Calculated properties

Within r2SCAN+rVV10, Pm-3m Ni₃Si (110)/P-62m SrP (10-10) is found to have a shortest distance across of 2.21 Å and an interface dipole of 1.82 eV. C2/m Nb6C5(11-1) on P42/nmc HfO2(101) was studied in r2SCAN+rVV10, where its shortest distance across equals 2.07 Å and its interface dipole equals -0.28 eV. Within r2SCAN+rVV10, Im-3m V (111)/P6₃/mmc AuSn (0001) is found to have a shortest distance across of 2.59 Å and a contact potential of -0.80 eV. Within r2SCAN+rVV10, P6₄22 TaSi₂ (0001)/P-3m1 CaCd₂Sb₂ (0001) is found to have a shortest distance across of 2.58 Å and an interface dipole of 0.19 eV.